Simulation summary

PBE+D4 gives Al3PAs2 [Imm2] (on the lattice of Ga3PAs2) a harmonic average of the effective mass of holes over crystal directions of 0.265 m0.
rev-vdW-DF2 gives Ge2SbScS5 [P3m1] a harmonic average of the effective mass of holes over crystal directions of 1.295 m0.
optB88-vdW predicts that a 2D sheet of Al2SeS has a harmonic average of the effective mass of holes over crystal directions of 2.788 m0.
r²SCAN gives CsLuC2O6 [C2/c] (-2% [100] uniaxial strain) (remark: doubtful) a harmonic average of the effective mass of holes over crystal directions of 2.980 m0.
r²SCAN gives a 2D sheet of CdI2 a harmonic average of the effective mass of holes over crystal directions of 0.715 m0.
GGA-PBE gives BaPbZr2O6 [Pmm2] (-3.6% [100] uniaxial strain, lateral dimensions fixed) (remark: doubtful) a harmonic average of the effective mass of holes over crystal directions of 1.457 m0.
GGA-PBEsol predicts that Y2ScGaN4 [P4mm] (remark: doubtful: the gap is so narrow that the bands may be inverted) has a harmonic average of the effective mass of holes over crystal directions of 0.352 m0.
GGA-PBE predicts that SnSiGe2 [I-42d] ((001) in-plane biaxial strain of -1.5%) has a harmonic average of the effective mass of holes over crystal directions of 0.082 m0.
SCAN gives Ga3AlAs4 [I-42m] (+3% [100] uniaxial strain, lateral dimensions fixed) a harmonic average of the effective mass of holes over crystal directions of 0.115 m0.
SCAN gives VFeP [F-43m] a harmonic average of the effective mass of holes over crystal directions of 0.964 m0.
r²SCAN gives Ga5AlAs6 [Cm] ((001) in-plane biaxial strain of +0.5%) a harmonic average of the effective mass of holes over crystal directions of 0.162 m0, an E_strain of 0.454 meV atom⁻¹ and an avg. in-plane stress (+ = tension) of 0.714 GPa.
GGA-PBEsol predicts that Li3NbS4 [P-43m] has a harmonic average of the effective mass of holes over crystal directions of 1.997 m0.
GGA-PBE gives Sr2SbNbO6 [Amm2] (remark: doubtful) a harmonic average of the effective mass of holes over crystal directions of 1.992 m0.
LDA predicts that Pb2InVO6 [Pmm2] has a harmonic average of the effective mass of holes over crystal directions of 0.573 m0.
rVV10 predicts that ScGe2SbTe5 [P3m1] ((0001) in-plane biaxial strain of -2.4%) has a harmonic average of the effective mass of holes over crystal directions of 0.157 m0, an E_strain of 8.945 meV atom⁻¹ and an avg. in-plane stress (+ = tension) of -2.012 GPa.
GGA-PBEsol predicts that Sc2InGaO6 [R3] ((11-20) in-plane biaxial strain of +2%) (remark: doubtful) has a harmonic average of the effective mass of holes over crystal directions of 1.772 m0.
r²SCAN gives YLiTi2O6 [Pmn21] a harmonic average of the effective mass of holes over crystal directions of 1.764 m0.
GLLB-SC predicts that TlGeI3 [R3m] has a harmonic average of the effective mass of holes over crystal directions of 0.217 m0.
LAK gives Sr2ZrTiO6 [P4/mcc] (remark: doubtful) a harmonic average of the effective mass of holes over crystal directions of 2.304 m0.
GGA-PBE gives InGa3N4 [Pm] (-1% [010] uniaxial strain) a harmonic average of the effective mass of holes over crystal directions of 0.298 m0, an E_strain of 0.957 meV atom⁻¹ and a uniaxial normal stress (compression negative) of -2.341 GPa.
PW91 predicts that a 2D sheet of GeP (ε_biax = -1.2% in plane) (remark: doubtful) has a harmonic average of the effective mass of holes over crystal directions of 0.357 m0.
PW91+U predicts that cubic BaTiO3 (+1% [110] uniaxial strain) has a harmonic average of the effective mass of holes over crystal directions of 1.152 m0, an E_strain of 0.942 meV atom⁻¹ and a uniaxial normal stress (compression negative) of 2.627 GPa.
GGA-PBEsol predicts that Ga2AlPAs2 [I-4m2] ((100) in-plane biaxial strain of -2.4%) has a harmonic average of the effective mass of holes over crystal directions of 0.193 m0, an E_strain of 13.25 meV atom⁻¹ and an avg. in-plane stress (+ = tension) of -4.027 GPa.
vdW-DF-C09 predicts that SnBi4Te7 [P-3m1] (+1.2% biaxial strain in the (0001) plane) (remark: doubtful: the gap is so narrow that the bands may be inverted) has a harmonic average of the effective mass of holes over crystal directions of 0.071 m0.